DFT results

monoclinic Zn<sub>9</sub>C<sub>8</sub>H<sub>12</sub>Cl<sub>18</sub> (No. 5) / r2SCAN / volume: 18.8 Å³ per atom
Ca2NiPd2 (Immm) / r2SCAN / net magnetic moment μ: 0.00 μB per atom
rhombohedral Ti<sub>3</sub>N<sub>2</sub>Cl<sub>2</sub> (No. 166) / r2SCAN / net magnetic moment μ: 0.00 μB per atom
wolframite-type MgWO<sub>4</sub> (No. 13), (0 1 0) surface / r2SCAN / specific surface energy: 0.66 J m-2
monoclinic Zr<sub>24</sub>N<sub>31</sub> (zirconium nitride) (No. 6) / r2SCAN / density: 6.32 g/cm^3 / energy relative to competing phases: 37 meV per atom / atomisation energy per atom: 6.97 eV per atom / density of states at the Fermi level: 0.09 per eV per atom
tetragonal TaNi<sub>7</sub>P<sub>2</sub> (tantalum nickel phosphide) (No. 139), (1 1 8) surface, treated as non-magnetic / r2SCAN / work function Φ: 4.97 eV
tetragonal LiBaAl<sub>3</sub>N<sub>4</sub> (lithium barium aluminum nitride) (No. 84) / a fit to the RPA's screening (on r2SCAN's bands) / inverse screening radius: 1.35 Å⁻¹
triclinic Cs<sub>4</sub>TaAsS<sub>3</sub> (No. 1) / HSE06+D3 / formation energy: -1.19 eV per atom
tetragonal AgCu<sub>2</sub>TaTe<sub>4</sub> (silver copper tantalum telluride) (No. 111), H interstitial (H<sub>i</sub>) / the study of a defect (r2SCAN, against HSE06's band edges) / defect formation enthalpy at mid-gap E<sub>F</sub> under the growth conditions most favourable to the defect: 1.90 eV
Rb4AsCl3 (P21) / r2SCAN+rVV10 / volume: 34.6 Å³ per atom
orthorhombic GeSeCl<sub>2</sub> (No. 33), (0 1 1) surface / r2SCAN / specific surface energy: 0.03 J m-2
trigonal Sc<sub>2</sub>RhTe<sub>6</sub> (scandium rhodium telluride) (No. 162) / rev-vdW-DF2 / density: 6.29 g/cm^3 / energy relative to competing phases: 137 meV per atom / density of states at the Fermi level: 0.53 per eV per atom
TaNi4PdTe2 (I4/mmm) / r2SCAN / net magnetic moment μ: 0.00 μB per atom
monoclinic Hf<sub>4</sub>TaIr<sub>2</sub>Cu<sub>3</sub>Al<sub>2</sub>Sn<sub>3</sub> (No. 5), neutral vacancy on the Cu sublattice (VCu), at the Cu-rich extreme / r2SCAN / E<sub>f</sub>: 1.90 eV
tetragonal KLa<sub>3</sub>Te<sub>4</sub> (potassium lanthanum telluride) (No. 139), (1 0 1) surface / r2SCAN+rVV10 / work function Φ: 2.60 eV
orthorhombic NaCdInI<sub>2</sub>Br<sub>2</sub> (No. 62) / r2SCAN / volume: 33.9 Å³ per atom
triclinic KPb<sub>12</sub>MoS<sub>14</sub> (potassium lead molybdenum sulfide) (No. 1), (1 3 0) surface / r2SCAN+rVV10 (remark: may be polar) / specific surface energy: 0.41 J m-2
rhombohedral VCrC<sub>2</sub> (vanadium chromium carbide) (No. 166), (10-14) surface / RPBE / oxygen adsorption energy calculated with the RPBE functional: 0.51 eV
monoclinic Cd(NH<sub>3</sub>)<sub>2</sub>F<sub>2</sub> (No. 12) / r2SCAN+D4 / G: 11 GPa / Young's modulus: 31 GPa
orthorhombic Bi<sub>2</sub>Ir<sub>3</sub>Te<sub>9</sub> (bismuth iridium telluride) (No. 63) / r2SCAN / density: 8.60 g/cm^3 / atomisation energy per atom: 3.52 eV per atom / density of states at the Fermi level: 0.299 per eV per atom
Ni7Sc2O10 (P-1), ion: Cu, by: interstitial, directions: 1 / a learned potential (on structures that it relaxed and DFT didn't) / MLIP migration barrier of interstitial Cu along the lowest-energy path: 4.01 eV
monoclinic Co-Ir-Pd compound Co<sub>4</sub>IrPd<sub>4</sub> (No. 12) / r2SCAN / formation energy: 0.06 eV per atom
tetragonal La<sub>2</sub>CoO<sub>4</sub> (lanthanum cobalt oxide) (No. 139) / HSE06 / computed smallest direct gap: 3.53 eV / density: 6.56 g/cm^3 / energy relative to competing phases: 43 meV per atom
triclinic La<sub>4</sub>Si<sub>4</sub>O<sub>13</sub> (No. 2), (1 0 0) surface / r2SCAN / ionisation energy: 6.07 eV